diamond cubic Si, substitutional cobalt dopant (Co_Si), charge state q = 0, spin S = 1/2, defect density 1×10²⁰ cm⁻³ | r2SCAN + T-matrix and Boltzmann transport (remark: this method missed its lab check; leaves out scattering by the defect's spin or reorientation; rough, as its electronic state depends on the k-points) | mean phonon-defect scattering rate at 1 THz (mass perturbation only) 0.034 ns⁻¹ | mean phonon-defect scattering rate at 1.5 THz (mass perturbation only) 0.20 ns⁻¹ | mean phonon-defect scattering rate at 2 THz (mass perturbation only) 0.78 ns⁻¹ | mean phonon-defect scattering rate at 3 THz (mass perturbation only) 11 ns⁻¹ | mean phonon-defect scattering rate at 4 THz (mass perturbation only) 51 ns⁻¹ | mean phonon-defect scattering rate at 6 THz (mass perturbation only) 27 ns⁻¹
ε-TaN(10-11) surface reaction TaH2(ad) + H(ad) → TaH(ad) + H2(ad) (N termination) | harmonic transition-state theory on rev-vdW-DF2 (remark: this method missed its lab check on barriers; freeing the products takes more than this barrier; an earlier saddle may be higher; a reactant or product has no intact minimum) | log10 of the forward rate constant in s⁻¹ at 200 °C, per site at unit coverages -2.2 | log10 of the forward rate constant in s⁻¹ at 300 °C, per site at unit coverages 0.6 | log10 of the forward rate constant in s⁻¹ at 400 °C, per site at unit coverages 2.5
V_O+H complex in a-InZnO with In:Zn = 1:1 | HSE06 hybrid DFT (remark: a learned potential made the glass; not checked against measurements) | site-to-site variation (standard deviation) of the reaction energy per H, vacancy (q = 0) filled from H2 gas to give the filled vacancy (q = +1), Fermi level at CBM 0.32 eV | site-to-site variation (standard deviation) of the reaction energy per H, vacancy (q = +2) filled from H2 gas to give the filled vacancy (q = +1), Fermi level at CBM 0.37 eV
electron-attachment-induced fragmentation of vapor-phase H2O into OH⁻ and neutral H | ωB97M-V//ωB97X-D3(BJ) (remark: not checked against measurements) | E_th (thermochemical, 0 K) 3.29 eV
180° polarization domain wall on the (010) plane of orthorhombic Zr0.75Hf0.25O2 (space group No. 29, Pca2_1), with the tetragonal pattern kept and the polar layers in register, cations ordered with one Hf in each 12-atom cell | r2SCAN+rVV10 (remark: not checked against measurements) | calculated band gap E_g (of a single domain, on the supercell's k-mesh) 4.5 eV | calculated band gap E_g (with the walls, on the supercell's k-mesh) 4.4 eV | VBM shift relative to a single domain 0.09 eV | CBO relative to a single domain 0.01 eV
elementary step MoF* → Mo* + F* on Mo(110) in the presence of 8.9 preadsorbed C* per nm², surface cell area 1.12 nm² | optB88-vdW//rev-vdW-DF2 (remark: the same calculation in rev-vdW-DF2 missed its lab check on clean surfaces' barriers; the surface itself rearranges; the layer rearranges into a higher form than its reference, and a lower one may exist; the layer has a lower arrangement that the search missed; the barrier may be too high, as the path starts above the reactants' lowest state; may include a further rebuilding of the surface; the barrier may be too low, as DFT didn't follow the whole path) | forward barrier E_a,fwd, referenced to the adsorbed reactant 0.90 eV
alpha-quartz SiO2 [No. 154], pair made of boron at the silicon position and gallium at the silicon position (B_Si–Ga_Si), charge -1, spin 1/2, about C1 symmetry, nucleus: Ga with 4 O at 1.78 to 1.91 Å, part of the defect, 1.91 Å from the atom with the most spin | PBEsol on HSE06 geometries (remark: the isotropic part lacks core polarization) | A_iso(⁶⁹Ga) -73.8 MHz | ⁶⁹Ga anisotropic hyperfine parameter b (A∥ = a + 2b) 1.80 MHz
Cu [No. 225], iodine in an interstitial position (I_i), most stable site, I takes a site of Cu and pushes that atom out, I next to 13 Cu, host Cu displaced off the lattice sites, I taken from HI with release of H2 | PBEsol on rescaled r2SCAN geometries (remark: not checked against measurements; the small cell strains the interstitial, raising its energy) | heat of solution without zero-point correction 5.98 eV | ZPE-corrected solution energy (ZPE from r2SCAN) 5.99 eV